DFT results

r2SCAN+rVV10//rev-vdW-DF2 gives the reaction of adsorbed AlF with adsorbed H to form adsorbed Al and adsorbed HF on Mo(321) (remark: this method puts whole depositions too far uphill) a reaction energy (each species adsorbed separately) of 2.06 eV.

r2SCAN+rVV10//rev-vdW-DF2 predicts that the reaction Ru(dmbd)* → Ru(CH3C(CH)C(CH2)CH3)* + H* on Ru(0001) (dmbd: 2,3-dimethylbutadiene) (remark: this method puts whole depositions too far uphill) has a reaction energy (each species adsorbed separately) of -0.32 eV.

optB88-vdW//r2SCAN+rVV10 predicts that the reaction HfCl4 → HfCl3* + Cl* at a full inhibitor layer of butanethiol (bound by BuSH → C4H9S* + H*; 0.7 per nm²) on dried amorphous SiO2, with strained, exposed Si and 1.4 free OH per nm² (1.45 nm² cell) (remark: not checked against measurements; one patch of a glass that a learned potential made; the slab has a lower form) has a reaction energy (from the separated reactants to the adsorbed products) of -1.08 eV.